First-principles data

LaY2Ru2 in P4/mbm; r2SCAN; bare conduction-electron plasma energy Ep 3.20 eV; minimum unscreened plasma energy over polarizations 2.71 eV; lowest plasmon frequency 10.04 eV; total solar absorptance of an opaque surface 39 %; visible light transmission (VLT) through a 10 nm film 18 %; hyperbolic bandwidth 0.00 eV
MgZrTi2N in P4/mmm; r2SCAN; bare conduction-electron plasma energy Ep 3.06 eV; minimum unscreened plasma energy over polarizations 2.94 eV; lowest plasmon frequency 15.83 eV; total solar absorptance of an opaque surface 46 %; visible light transmission (VLT) through a 10 nm film 24 %; hyperbolic bandwidth 0.00 eV
CaPd4CuSn2 in R-3m; r2SCAN; bare conduction-electron plasma energy Ep 5.94 eV; minimum unscreened plasma energy over polarizations 4.73 eV; lowest plasmon frequency 12.27 eV; localised surface plasmon Q factor (−ε1/ε2) for 633 nm light 0.42; total solar absorptance of an opaque surface 35 %; visible light transmission (VLT) through a 10 nm film 40 %
Sc2MoNi9 in P4/mmm; r2SCAN; bare conduction-electron plasma energy Ep 2.09 eV; minimum unscreened plasma energy over polarizations 1.08 eV; lowest plasmon frequency 14.84 eV; total solar absorptance of an opaque surface 37 %; visible light transmission (VLT) through a 10 nm film 10 %; hyperbolic bandwidth 0.00 eV
Sr2Au3Ga4Al in P-4m2; r2SCAN; bare conduction-electron plasma energy Ep 5.25 eV; minimum unscreened plasma energy over polarizations 4.12 eV; lowest plasmon frequency 12.72 eV; localised surface plasmon Q factor (−ε1/ε2) for 633 nm light 0.28; total solar absorptance of an opaque surface 35 %; visible light transmission (VLT) through a 10 nm film 25 %
URh3B in Pm-3m; r2SCAN; bare conduction-electron plasma energy Ep 2.79 eV; lowest plasmon frequency 13.54 eV; total solar absorptance of an opaque surface 48 %; visible light transmission (VLT) through a 10 nm film 22 %; mean imaginary part of the interband dielectric function from 800 to 2500 nm 18
α-PdBi2 in C2/m; r2SCAN; bare conduction-electron plasma energy Ep 4.82 eV; minimum unscreened plasma energy over polarizations 4.13 eV; lowest plasmon frequency 15.27 eV; localised surface plasmon Q factor (−ε1/ε2) for 633 nm light 0.29; total solar absorptance of an opaque surface 33 %; visible light transmission (VLT) through a 10 nm film 16 %
NbCuZn in P2_1/m; r2SCAN; bare conduction-electron plasma energy Ep 5.08 eV; minimum unscreened plasma energy over polarizations 4.24 eV; lowest plasmon frequency 16.44 eV; localised surface plasmon Q factor (−ε1/ε2) for 633 nm light 0.27; total solar absorptance of an opaque surface 35 %; visible light transmission (VLT) through a 10 nm film 23 %
V2Ru3Pd3 in Pmmm; r2SCAN; bare conduction-electron plasma energy Ep 4.65 eV; minimum unscreened plasma energy over polarizations 3.72 eV; lowest plasmon frequency 9.26 eV; localised surface plasmon Q factor (−ε1/ε2) for 633 nm light 0.26; total solar absorptance of an opaque surface 28 %; visible light transmission (VLT) through a 10 nm film 7 %
Zr12PtIn3 in P4/mmm; r2SCAN; bare conduction-electron plasma energy Ep 2.72 eV; minimum unscreened plasma energy over polarizations 2.31 eV; lowest plasmon frequency 15.89 eV; localised surface plasmon Q factor (−ε1/ε2) for 633 nm light 0.35; total solar absorptance of an opaque surface 37 %; visible light transmission (VLT) through a 10 nm film 24 %
FeIr2 in I4/mmm; r2SCAN; bare conduction-electron plasma energy Ep 5.10 eV; minimum unscreened plasma energy over polarizations 4.33 eV; localised surface plasmon Q factor (−ε1/ε2) for 633 nm light 0.35; total solar absorptance of an opaque surface 27 %; visible light transmission (VLT) through a 10 nm film 10 %; hyperbolic bandwidth 0.00 eV
Hf2BSe in R-3m; r2SCAN; bare conduction-electron plasma energy Ep 4.59 eV; minimum unscreened plasma energy over polarizations 1.86 eV; lowest plasmon frequency 19.72 eV; onset of interband transitions 0.80 eV; total solar absorptance of an opaque surface 55 %; visible light transmission (VLT) through a 10 nm film 41 %
Mg5RhAu2 in Pbam; r2SCAN; bare conduction-electron plasma energy Ep 4.81 eV; minimum unscreened plasma energy over polarizations 4.25 eV; lowest plasmon frequency 10.42 eV; localised surface plasmon Q factor (−ε1/ε2) for 633 nm light 0.83; total solar absorptance of an opaque surface 27 %; visible light transmission (VLT) through a 10 nm film 26 %
La2YAl2 in Immm; r2SCAN; bare conduction-electron plasma energy Ep 3.21 eV; minimum unscreened plasma energy over polarizations 2.90 eV; lowest plasmon frequency 12.46 eV; localised surface plasmon Q factor (−ε1/ε2) for 633 nm light 0.13; total solar absorptance of an opaque surface 41 %; visible light transmission (VLT) through a 10 nm film 24 %
Mn5Sb in Cmmm; r2SCAN; bare conduction-electron plasma energy Ep 3.46 eV; minimum unscreened plasma energy over polarizations 2.50 eV; lowest plasmon frequency 15.46 eV; total solar absorptance of an opaque surface 47 %; visible light transmission (VLT) through a 10 nm film 28 %; hyperbolic bandwidth 0.00 eV
CaMgNi in Pnma; r2SCAN; bare conduction-electron plasma energy Ep 4.05 eV; minimum unscreened plasma energy over polarizations 3.85 eV; lowest plasmon frequency 10.68 eV; localised surface plasmon Q factor (−ε1/ε2) for 633 nm light 0.53; total solar absorptance of an opaque surface 33 %; visible light transmission (VLT) through a 10 nm film 26 %